Computed values

MACE-MPA-0 (machine-learned potential) predicts that rhombohedral LaAlO3 (+1.6% [1-100] uniaxial strain) has an energy relative to the unstrained cell of 2.425 meV/atom and a uniaxial stress, positive in tension of 4.394 GPa.